open-framework Si (Si24) (Cmcm), Ag substituting for Si (site 1 of 3), 2.78% Ag by r2SCAN → theoretical gap between filled and empty levels 0.000 eV
TaSe2 (P-6m2), Cd substituting for Ta (site 3 of 3), 1 in 12 by r²SCAN+D3(BJ) → lattice constant a 3.481 Å, lattice constant c 25.63 Å, mean distance from the doped site to its 6 nearest neighbours 2.798 Å, change in volume per atom 1.913 %
SrLu$_2$O$_4$ (I4$_1$/amd), S incorporated on the O sublattice (S$_{O}$), 1/16 substitution by HSE06 → theoretical widest gap near the Fermi level 4.447 eV, theoretical gap between filled and empty levels 4.447 eV
La$_2$Rh$_3$Ge (P6$_3$/mmc), (10-10) surface, 4.9 Å thick by HSE06 (remark: doubtful: it includes the strain energy of another functional's geometry) → surface energy 1.3 J/m2
NbMoAg₂Al₄ (Pmm2), palladium substitutional on silver (next to 2 Ag, 6 Al, 2 Mo and 2 Nb), substitution level 1/8 by HSE06 → density of states within about 0.4 eV of the Fermi level 0.489 states/eV per atom
Pd$_7$Au$_3$ (C2/m), (110) surface, 7.6 Å thick by optB88-vdW (remark: doubtful: it includes the strain energy of another functional's geometry) → surface energy 1.8 J/m2
Zr$_2$Nb$_3$Fe (R-3m), Sc incorporated on the Nb sublattice (Sc$_{Nb}$), doped with 16.7% scandium by LDA → density of states within about 0.4 eV of the Fermi level 0.973 states/eV per atom
VRu3Te6 (R-3) by PET-OMat-S (machine-learned potential) → energy of formation -0.2 eV/atom
Sr$_2$LaO$_3$ (C2/m) by HSE06 → density of states within about 0.4 eV of the Fermi level 0.219 states/eV per atom
PbGe$_3$O$_8$ (P2) by PBEsol (remark: doubtful) → hole mass (harmonic mean over directions) 2.519 m_e
BaMgAu (P4/nmm), (100) surface, 13.4 Å thick by HSE06 → work function 2.8 eV
trigonal K$_2$SiH$_6$, (11-20) surface, 7.9 Å thick by HISS → ionization energy 4.8 eV
Heusler TaCo$_2$Al, Pd incorporated on the Co sublattice (Pd$_{Co}$), 1/16 substitution by SevenNet-l3i5 (machine-learned potential) → substitution energy 0.0 eV
PdNiIn$_2$Bi (P3m1) by HSE06 → theoretical band gap 0.0 eV
Hf$_6$NO (P-31c) by HSE06 (remark: doubtful: it includes the strain energy of another functional's geometry) → energy of formation -1.2 eV/atom
ordered In$_{0.75}$Al$_{0.25}$N (Pmn2$_1$), neutral N vacancy (V$_{N}$) (site 2 of 4), pure-element reservoirs, 32-atom supercell by r2SCAN → defect formation energy 2.7 eV